First-principles data

Task: estimate the PBEsol on HSE06 geometries result for C on Al's site next to interstitial O in alpha-Al2O3 (space group R-3c) (charge 0, spin 1/2, about C1 symmetry, nucleus: Al with 6 O at 1.80 to 2.02 Å, 1.86 Å from the atom with the most spin) (remark: this charge is never the stable one; the isotropic part lacks core polarization).
Answer: isotropic ²⁷Al HFCC -8.64 MHz and axial hyperfine coupling constant b of ²⁷Al with A∥ = a + 2b 0.68 MHz